Compound	Case	Theory	Si–O distance to the leaving group [Å]	Length of the new Si-F bond [Å]	Bond angle between the newly attached and departing groups [deg]
intermediate 1 in the scission of the Si-O bond of SiO2 (cluster model Si(OSiH3)(OH)2-OSiH3) by HF in an aqueous medium	3 further explicit waters, etchant at 1 mol/L, associative path; at this point: adduct	B3LYP-D4/C-PCM	1.668	1.746	90